| crystal | case | functional | remark | result |
|---|---|---|---|---|
| amorphous InGaZnO_x (In/Ga/Zn molar ratio 4/1/1) | O atom (bonded to 3 In at 2.05 to 2.14 Å), sample 5, generated by quenching, no defect introduced | r2SCAN | such values missed their lab check; a learned potential made the glass | quadrupole coupling C_Q of ¹⁷O 2.98 MHz; field-gradient asymmetry η 0.60 |
| amorphous InGaZnO_x (In/Ga/Zn molar ratio 3/2/1) | O atom (bonded to 2 In, 1 Ga and 1 Zn; 2.94 Å from the defect) at interstitial H (charge -1; as a hydroxyl; nearest metals Zn at 2.2 Å, Zn at 2.4 Å, Zn at 2.5 Å, In at 3.0 Å and In at 3.1 Å) | r2SCAN | such values missed their lab check; a learned potential made the glass; the structure isn't a minimum in HSE06; it may ionize in a larger cell; metals trap two of the electrons, and in HSE06 such forms are almost never as stable as charge +1 | quadrupole coupling C_Q of ¹⁷O -3.16 MHz; field-gradient asymmetry η 0.37 |
| non-crystalline InGaZnO4 formed by cooling at 3 kelvin per picosecond | O atom (bonded to 2 In and 2 Zn; 3.99 Å from the defect) at an O vacancy holding one H (charge -1; as H on metal; the missing O was bonded to 2 Ga and 2 Zn; nearest metals Ga at 1.6 Å, Zn at 1.7 Å, Zn at 2.0 Å, Ga at 2.5 Å and Zn at 3.4 Å) | HSE06 on r2SCAN geometries | such values missed their lab check; a learned potential made the glass; it may ionize in a larger cell; metals trap two of the electrons, and in HSE06 such forms are almost never as stable as charge +1 | quadrupole coupling C_Q of ¹⁷O -1.79 MHz |
| amorphous In-Ga-Zn oxide (In:Ga:Zn = 5:1:6) | O atom (bonded to 2 In and 2 Zn; 2.85 Å from the defect) (the higher in coupling of 2 such) at an O vacancy with one H 2.4 Å away (charge -1; as H on metal; the missing O was bonded to 1 In and 2 Zn; the metals nearest to the vacant site are Zn at 1.5 Å, Zn at 1.6 Å, In at 2.4 Å, Zn at 2.8 Å and Zn at 2.9 Å) | LAK on r2SCAN geometries | such values missed their lab check; a learned potential made the glass; it may ionize in a larger cell; metals trap two of the electrons, and in HSE06 such forms are almost never as stable as charge +1; the sign means little, as η is near 1 | quadrupole coupling C_Q of ¹⁷O -3.37 MHz |
| amorphous oxide of In and Ga in the atomic ratio 1:5 | O atom (bonded to 3 Ga at 1.87 to 2.15 Å), sample 7, generated by quenching, no defect introduced | HSE06 on r2SCAN geometries | such values missed their lab check; a learned potential made the glass | quadrupole coupling C_Q of ¹⁷O 3.22 MHz |
| amorphous Ga-Zn oxide (Ga:Zn = 1:5) | O atom (bonded to 1 Ga and 3 Zn; 2.83 Å from the defect) at an O vacancy (charge 0; the missing O was bonded to 2 Ga and 1 Zn; nearest metals Ga at 1.5 Å, Ga at 1.5 Å, Zn at 2.1 Å, Zn at 3.0 Å and Zn at 3.4 Å) | r2SCAN | such values missed their lab check; a learned potential made the glass | quadrupole coupling C_Q of ¹⁷O -2.21 MHz; field-gradient asymmetry η 0.65 |
| amorphous In-Zn oxide (In:Zn = 1:5) | O atom (bonded to 4 Zn; 2.59 Å from the defect) at interstitial H (charge -1; as H on metal; nearest metals Zn at 1.7 Å, Zn at 1.8 Å, Zn at 2.2 Å, Zn at 2.7 Å and Zn at 2.7 Å) | r2SCAN | such values missed their lab check; a learned potential made the glass; usually not the lowest form at this charge | quadrupole coupling C_Q of ¹⁷O 2.18 MHz; field-gradient asymmetry η 0.82 |
| amorphous InGaZnO_x (In/Ga/Zn molar ratio 1/1/2) | O atom (of a hydroxyl; neighbours In at 2.18 Å (which has 6 O), In at 2.19 Å (6 O); H at 0.970 Å; 0.97 Å from the defect) at interstitial H (charge +1; as a hydroxyl; nearest metals In at 2.7 Å, In at 2.8 Å, Zn at 2.9 Å, Zn at 2.9 Å and Ga at 3.1 Å) | LAK on r2SCAN geometries | such values missed their lab check; a learned potential made the glass | quadrupole coupling C_Q of ¹⁷O -6.71 MHz; field-gradient asymmetry η 0.69 |